Calculated properties

## Sc2Cu2Se2TeS (space group P1)
DFT (PBEsol) results
formation energy from the elements: -1.0 eV per atom

## KCsI2O6 (space group Pm)
r2SCAN meta-GGA results
electron effective mass m*: 0.56 m_e

## NiCoZn2Cr2 (space group Amm2)
r2SCAN meta-GGA results
power reflection coefficient at 589 nm: 63.77 %
refractive index n (λ = 589 nm): 3.790
optical extinction coefficient at a wavelength of 589 nm: 4.348
refractive index n (λ = 193 nm): 1.492
optical extinction coefficient at a wavelength of 193 nm: 2.161

## Ag2Cu2O3 (space group I41/amd)
WC results
remark: doubtful
magnetic moment per atom: 0.0 μB per atom

## MgC2 (space group P42/mnm), +1.5% biaxial strain in the (110) plane
rSCAN results
computed energy band gap: 3.0 eV

## CaO2 (space group I4/mmm)
HSE06 hybrid DFT results
computed min. direct gap: 5.092 eV

## PbSiP2 (space group I-42d)
DFT (PBEsol) results
remark: doubtful: the cell is unstable against strain in DFT
elastic tensor component C11: 130.7 GPa
elastic tensor component C12: 70.50 GPa
elastic tensor component C13: 43.58 GPa
elastic tensor component C33: 52.76 GPa
elastic tensor component C44: 20.97 GPa

## CsIO3 (space group R3m), -1.6% biaxial strain in the (0001) plane
r2SCAN meta-GGA results
remark: without LO-TO splitting
ω_max(Γ): 770 cm-1

## AlO (space group Imm2), -3% biaxial strain in the (010) plane
HSE06 hybrid DFT results
computed energy band gap: 3.0 eV

## V10Ru (space group C2/m), +2% biaxial strain in the (001) plane
r2SCAN+D3(BJ)-ATM+SOC results
N(E) within ~0.4 eV of EF: 1.231 states/eV per atom

## Ge3SiC2 (space group Cm), at 7.5 GPa
GFN1-xTB (tight binding) results
N(E) within ~0.2 eV of EF: 0.063 states/eV per atom

## In4TeSeS2 (space group P1)
HSE06+D3 results
computed min. direct gap: 1.464 eV

## Bi4Mg5Sr (space group P-3m1)
HSE06 hybrid DFT results
computed min. direct gap: 0.646 eV

## CCl3F3Si (space group C2/m), at 2 GPa
HSE06+D3 results
computed min. direct gap: 7.792 eV

## W2Si3 (space group C2/m)
DFT (PBEsol) results
N(E) within ~0.2 eV of EF: 0.488 states/eV per atom

## HfCr4Se8 (space group P-3m1)
SevenNet-l3i5 (machine-learned potential) results
formation energy from the elements: -0.7 eV per atom